DFT results

DFT (PBE) predicts that Sn2Si6C7Ge (space group No. 156) has an average DOS within approximately ±0.4 eV of the Fermi level of 0.112 states/eV per atom.
WC predicts that a (110)-oriented surface of alpha-Sn (space group No. 227) (H-capped slab of thickness 4.7 Å) has a calculated min. direct gap of 1.595 eV. Experiment gives bulk Sn (α (gray tin), Fd-3m) a band gap of 0.0 eV (zero-gap).
PBE+D3(BJ) gives the Zr_Hf defect (site 2 of 4) in Hf2SSeTe2 (space group No. 156) (1 out of 12) a lattice constant a of 3.760 angstrom, a length of lattice vector c of 25.21 angstrom, a doped-site bond distance d_avg, averaged over the 6 nearest neighbours of 2.870 angstrom and an atomic volume change ΔΩ/Ω0 of 0.021 %.
rev-vdW-DF2 gives the (11-20) surface of wurtzite SiGe (space group P63mc) (3.9 Å film, hydrogen-capped) (remark: doubtful: it includes the strain energy of another functional's geometry) a γ (relative to bulk and molecular H2) of 0.348 J/m^2.
DFT (PBE) predicts that a (001)-oriented surface of AuGa (space group No. 62) (9.7 Å thick) has a WF of 4.20 eV.
SevenNet-0+D3(BJ) (machine-learned potential) gives InGa5P5As (space group No. 156) a K0 of 73 GPa.
r²SCAN+rVV10 predicts that Li2AlGaO4 (space group No. 7) (remark: doubtful: it includes the strain energy of another functional's geometry) has a LiGaO2–LiAlO2 mixing energy (Pna21 endmembers as reference) of 2.578 meV/atom.
DFT (PBE) gives the In_Mg defect in zinc blende MgSe (1 out of 27) (remark: doubtful) a net spin magnetization integrated over the cell of 0.247 μB and a largest local magnetic moment (spin contribution) of 0.077 μB.